{"formula": "Ag3TeO3F3", "sg": "R3", "xc": "r2SCAN", "theoretical density [g/cc]": 6.521, "mean distance to the closest neighbouring atom [Å]": 2.060, "unit cell dimension a [Å]": 5.958, "lattice constant c [Å]": 13.82, "mean distance d_avg of the 3 nearest atoms from the Te site [Å]": 1.856}
{"formula": "L12 Ni3Sn", "sg": "Pm-3m", "case": "+0.5% biaxial strain in the (001) plane", "xc": "PBEsol+SOC", "⟨vF⟩ [10⁵ m/s]": 1.435}